First-principles data

Formula; Space group; Method; Remark; Highest phonon wavenumber at q = 0 (without LO–TO splitting) [1/cm]
SnSi₄C₅; P3m1; GFN1-xTB (tight binding); without LO-TO splitting; 876
MnCrTi₂; Fm3̄m; DFT-LDA; without LO-TO splitting; 280